DFT results

[r²SCAN with spin-orbit coupling] Pb3InPSe3 in R3m: Rashba parameter at the VBM (r2SCAN) = 1.13 eV Å, ΔE_valley (VBM, r2SCAN) = 0.000 meV